Computed values

We ran PET-MAD-S 1.6 (machine-learned potential) on orthorhombic GeSn<sub>4</sub>C in Imm2, orthorhombic and found that its E<sub>form</sub> is 0.5 eV atom⁻¹.
We ran GGA-PBE on Ba2NbTiO6 in P4/mmm (+2.25% shear strain between [100] and [001]) and found that its average DOS within approximately ±0.2 eV of the Fermi level is 0.221 states/eV per atom.
When tetragonal Co<sub>2</sub>RuSi<sub>6</sub> in I4/mmm, tetragonal is calculated with PET-OMat-S (machine-learned potential), the minimum optical phonon frequency ω<sub>min</sub> at the Γ point (imaginary modes negative) is 121.7 cm-1.
We ran LDA on YTi2Ga2Sb in P4mm (at 2 GPa) and found that its average DOS within approximately ±0.2 eV of the Fermi level is 0.630 states/eV per atom.
When trigonal Al<sub>2</sub>BN<sub>3</sub> in P3m1, trigonal is calculated with WC, the hole effective mass m<sub>h</sub>* harmonically averaged over directions is 0.813 m_0.
We ran PBE+U on tetragonal Ni<sub>2</sub>K<sub>2</sub>Rb<sub>4</sub>O<sub>5</sub> in P4<sub>2</sub>/mnm, tetragonal and found that its E<sub>form</sub> is -1.2 eV atom⁻¹.
When an ultrathin sheet of WTaS<sub>4</sub> is calculated with GGA-PBE, the workfunction is 5.8 eV.
We ran GGA-PBE on orthorhombic Ti<sub>3</sub>W<sub>3</sub>ZrHfSi<sub>8</sub> in Pmm2, orthorhombic (+2.4% biaxial strain in the (001) plane, other dimensions held) (remark: doubtful) and found that its E<sub>strain</sub> is 21.02 meV atom⁻¹.